Compound  Case  Method  Remark  V(r = 1.5 Å) [eV]
O–Ca pair (neutral atoms, isolated)  pair energy minus the sum of the isolated-atom energies, lowest state found  scalar-relativistic MP2  not checked against measurements  -2.603